Simulation summary

When the point defect v(Sb)^{0} (site 3 of 4) in triclinic Bi2Sb4Se2Te7 in #1 (30-atom cell) is calculated with PBE0, the calculated energy separation between the highest filled and lowest empty states is 0.748 eV and the largest local spin magnetic moment μ_spin is 0.221 μB.
We ran EAM (force field) on the (10-10) face of trigonal Al3Ni2Co in #164 (7.0 Å film) and found that its surface energy γ is 2.58 J/m^2.